Within r2SCAN+rVV10//rev-vdW-DF2, an adlayer of Cp on Si-terminated ZrSi2(021) (axes c < a < b) (periodic surface cell of 1.53 square nanometres) (remark: not checked against measurements) is found to have an average formation energy per adsorbate with respect to CH$_4$ and H$_2$ gases, 4.6 adsorbates/nm² of 6.39 eV and an average formation energy per adsorbate with respect to CH$_4$ and H$_2$ gases, 5.2 adsorbates/nm² of 6.60 eV.
Pb on Ga's site in beta-Ga2O3 (space group C2/m) (in its lowest form at each charge) was studied in DFT-HSE06 (remark: not checked against measurements), where its ε(+1/-1) − E$_{VBM}$ at ΔV/V = -1.5% (hydrostatic) equals 3.445 eV, its ε(+1/-1) − E$_{VBM}$ at ΔV/V = +1.5% (hydrostatic) equals 3.288 eV, its ε(+1/-1) − E$_{VBM}$ at -2% biaxial (001) strain equals 3.536 eV, its ε(+1/-1) − E$_{VBM}$ at +2% biaxial (001) strain equals 3.083 eV, its CTL (+1/-1) referenced to the valence band edge at -1% strain, uniaxial loading along [100] equals 3.388 eV and its CTL (+1/-1) referenced to the valence band edge at +1% strain, uniaxial loading along [100] equals 3.343 eV.
anti-aligned bilayer HfSe$_2$ under interlayer sliding (initial stacking AbC AcB, final stacking AbC BaC) (compressive normal stress of 1 GPa across the layers, letters run bottom to top, capital letters denote anions) was studied in r2SCAN+rVV10 (remark: not checked against measurements), where its shear domain wall energy γ$_{DW}$ from the Frenkel-Kontorova model equals 0.809 eV/nm, its γ$_{DW}$ (tensile, Frenkel-Kontorova) equals 1.267 eV/nm and its tensile domain wall thickness in the FK model equals 6.04 nm.
an O vacancy near the interface of Al2O3 on Si(001) (4.3 Å into the amorphous Al2O3 from interface 1, the upper (001) face of Si against Al2O3, at a site bonded to 3 Al) was studied in HISS (remark: one site in one model; shallow levels aren't counted; includes a wider rearrangement of the stack; a lower structure may be missing), where its charge state stable for all Fermi levels in the Si band gap equals 2 e.
Pt in place of one Ni atom 4.2 Å below the Al/Ni-terminated NiAl(110) surface was studied in rev-vdW-DF2 (remark: this method missed its lab check on pure metals), where its substitution energy of Pt for Ni relative to solid Pt and ferromagnetic bulk Ni equals -0.45 eV.
Au on Si's site in diamond cubic Si (space group Fd-3m) (charge -1, no free-carrier scattering) was studied in HSE06 (partly with r2SCAN force constants) + T-matrix and Boltzmann transport (remark: the same calculation in r2SCAN missed its lab check on dopants that give free carriers; rough, as its electronic state depends on the k-points; the force constants are rough), where its κ$_{lat}$(300 K) at a defect concentration of 1×10¹⁷ cm⁻³ equals 170 W/(m·K), its 300 K lattice thermal conductivity at a defect density of 1E18 cm-3 equals 152 W/(m·K), its phonon contribution to the thermal conductivity at 300 K with 1 × 10¹⁹ defects per cm³ equals 107 W/(m·K) and its 300 K lattice thermal conductivity at a defect density of 1E20 cm-3 equals 44.2 W/(m·K).
Within DFT-r2SCAN, an interstitial O2 molecule in amorphous In-Ga-Zn oxide (In:Ga:Zn = 1:4:1) (charge 0, as a triplet O2 molecule, with O bonded to Zn at 2.44 Å, and O bonded to no metal) (remark: a learned potential made the glass) is found to have an interatomic distance in the O–O bond of 1.215 angstrom, a highest harmonic LVM wavenumber of the defect in a rigid host of 1511 1/cm and a mean Bader atomic charge Q$_B$ of the specified O atoms of -0.09 e.
gaseous ZnH(OEt) (name: ethoxohydridozinc) was studied in ωB97M-V//ωB97X-D3(BJ), where its oxygen 2p content of the orbital vacated by vertical electron removal equals 74 %, its hydrogen 1s content of the orbital vacated by vertical electron removal equals 16 %, its carbon 2p content of the orbital vacated by vertical electron removal equals 5 % and its rms radius of the orbital vacated by ionization without geometry relaxation equals 1.3 angstrom.
The reaction O-[C3H9Si]* + HfCl4 → O-HfCl3* + [C3H9Si]Cl at a full inhibitor layer of (dimethylamino)trimethylsilane (bound by SiMe3(NMe2) + H* → SiC3H9* + C2H7N; 3.4 per nm²), less one molecule per cell, on amorphous TiO$_2$ with 4.1 OH/nm² (1.46 nm² periodic slab model) was studied in ωB97M-V//r2SCAN+rVV10 (remark: not checked against measurements; one patch of a glass that a learned potential made), where its transition-state level, with the zero of energy at the separated reactants equals -0.13 eV, its surface reaction barrier starting from the adsorbed state equals 1.84 eV, its reaction energy with the products still adsorbed, referenced to the separated reactants equals -0.99 eV and its energy of the separated products relative to the separated reactants equals 0.16 eV.
CHCHCCO* → CHCHC* + CO* on Ru(10$\bar{1}$5) was studied in harmonic transition-state theory on RPBE//rev-vdW-DF2, where its base-10 logarithm of the forward reaction rate constant in s⁻¹ at 200 °C equals 9.7, its base-10 logarithm of the forward reaction rate constant in s⁻¹ at 300 °C equals 10.5, its base-10 logarithm of the forward reaction rate constant in s⁻¹ at 400 °C equals 11.0 and its lg(k$_{rev}$/s⁻¹) at 300 °C, site-normalised, unit coverages equals 0.4.
[WO$_2$(C$_2$H$_4$NO$_2$)(OH)$_2$]⁻(aq) (distorted octahedral, singlet, ligand bound by 1 amine N and 1 carboxyl O; ligand, in any protonation state: glycinate) was studied in ωB97M-V/SMD//B3LYP-D4 with no outer waters, where its HOMO energy level (E$_{HOMO}$) equals -10.035 eV, its LUMO eigenvalue (state may have diffuse character) equals 0.864 eV, its continuum solvation energy equals -307.8 kJ mol⁻¹ and its electric dipole moment with respect to the center of mass equals 8.59 D.
Within r2SCAN+rVV10, a 4-atom Ru cluster on bare MgO(100) (lowest flat-lying form) is found to have a shortest Ru-Ru internuclear distance in the cluster of 2.30 angstrom, a shortest distance to a surface O atom of 2.15 angstrom, a net Bader charge of the cluster of -0.57 e, a μ$_{spin}$(cluster), Hirshfeld of 5.6 Bohr magnetons and a binding energy of the cluster to the surface, relative to the free cluster in the same frozen geometry (positive if bound) of 3.28 eV.
Within rev-vdW-DF2, the surface reaction SiClN(CH$_3$)$_2$_ads → N(CH$_3$)$_2$_ads + SiCl_ads on tetragonal WSi$_2$(112), Si termination (remark: not checked against measurements) is found to have a surface reaction energy ΔE, each adsorbate in its own cell of 0.01 eV.
Within rev-vdW-DF2, TiHNF* dissociation into TiHF* and N* on the N/Ti-terminated TiN(100) surface (remark: this method puts whole depositions too far uphill) is found to have a surface reaction energy ΔE, each adsorbate in its own cell of 2.79 eV.
CH$_2$C* dissociation to CHC* + H* on CO/Rh(111) with 6.0 CO species/nm² (periodic surface cell of 1.01 square nanometres) was studied in r2SCAN+rVV10//rev-vdW-DF2 (remark: the same calculation in rev-vdW-DF2 missed its lab check on clean surfaces' barriers; the slab's lower magnetic state isn't used), where its forward barrier E$_a$,fwd, referenced to the adsorbed reactant equals 1.35 eV, its activation barrier for the back reaction starting from separately adsorbed products equals 0.84 eV and its transition-state destabilisation relative to the clean surface, both energies referenced to the gas (positive = less stable) equals 0.19 eV.
Within LC-ωPBE-D3(BJ)/SMD//B3LYP-D4, the aqueous cleavage of the Hf-N bond of Hf(NH2)3-NHHf(NH2)3 (a cluster model of a nitrogen-rich nitride of Hf) by water (3 further explicit waters, in pure water, hydrolysis) (remark: this method missed its lab check; includes the metal's uptake of water; the metal may hold too few waters; forms with a further bridge, which can be much lower, were left out) is found to have a ΔG of the reactant complex vs. separated reactants (25 °C) of -421.8 kJ mol⁻¹, a free energy barrier to Hf–N bond breaking measured from the isolated reactants at 25 °C of -364.6 kJ mol⁻¹ and a product-complex free energy at 25 °C, referenced to the free reactants of -373.2 kJ mol⁻¹.
Within r2SCAN+rVV10//rev-vdW-DF2, the surface reaction SiH$_3$I* → SiH$_3$* + I* on the Si-terminated IrSi(011) surface (axes b < a < c) (remark: the same calculation in rev-vdW-DF2 missed its lab check; the saddle has no imaginary mode on a rigid slab; it probably has a faster way to split; the saddle is mainly another motion than the bond's breaking) is found to have a forward barrier E$_a$,fwd, referenced to the adsorbed reactant of 0.03 eV and a transition-state level on the energy profile, with the gas-phase reactant as zero of -0.64 eV.
The reaction ZnCl* + F* + HCl(g) → ZnCl2* + HF(g) at a top Zn atom (originally bonded to 4 F and 1 O) on fluorinated ZnO(10$\bar{1}$0) in the wurtzite structure, 11.9×10¹⁴ F/cm² (in-plane supercell area: 1.34 nm2) was studied in RPBE//r2SCAN+rVV10 (remark: not checked against measurements; a state may be metastable; the surface is metastable, as it has a lower form), where its reaction energy ΔE for taking up the ligand equals -0.30 eV.
Within optB88-vdW//rev-vdW-DF2, the reaction C2H5* → CH3CH* + H* on Sc/Si-terminated ScSi(010) (axes c < a < b) (remark: the same calculation in rev-vdW-DF2 missed its lab check) is found to have a forward barrier E$_a$,fwd, referenced to the adsorbed reactant of 1.67 eV.
Cl replacing C in 4H-silicon carbide (at a hexagonal (h) C lattice site, total spin moment 0 μB in the +1 charge state and 1 μB in the 0 charge state) was studied in DFT-r2SCAN (remark: the spin is unsure; a lower electronic state was found; from an extrapolated curve; such values missed their lab check), where its lattice relaxation energy in charge state 0, starting from the relaxed structure of charge state +1 equals 0.58 eV and its Huang-Rhys parameter for charge state 0, from the relaxed geometry of charge state +1 equals 11.
a single Ru adatom on Ta(110) with Ir in a quarter of its top layer was studied in r2SCAN+rVV10 (remark: the added element's arrangement is assumed), where its adatom–surface-atom exchange energy equals 0.257 eV.
Within ωB97M(2)//PBE0-D3(BJ), the gas-phase reaction CH3CH(CH3)NCHCH3 → CH3CHCH2 + CH3CHNH (remark: not checked against measurements) is found to have a ΔH$_{rxn}$ at 298 K of 94.1 kJ mol⁻¹.
Mo(NH)F$_6$* → MoF$_6$* + NH* on the Mo/N-terminated β-Mo$_2$N(001) surface was studied in rev-vdW-DF2 (remark: this method missed its lab check), where its forward barrier E$_a$,fwd, referenced to the adsorbed reactant equals 0.36 eV.
Within DFT-r2SCAN, an Au-vacancy complex in face-centered cubic iridium (at the energy minimum of the migration path) (remark: the same calculation in PBEsol missed its lab check) is found to have a lowest principal value of the force dipole tensor (positive when it dilates the crystal) of -6.8 eV, an intermediate eigenvalue of the elastic dipole tensor (positive for lattice expansion) of -5.6 eV and an elastic dipole tensor, max. principal value (> 0 for expansion) of -4.9 eV.